1. O3 on an initially clean (100) surface of ZrN, molecularly adsorbed at 0.73 per nm²: r2SCAN+rVV10 (remark: the program warned about an electronic state; at best metastable, as a reacted form is lower in r2SCAN+rVV10) shortest bond from adsorbate O to surface Zr 2.26 Å, largest change in O-O bond length on adsorption 0.201 Å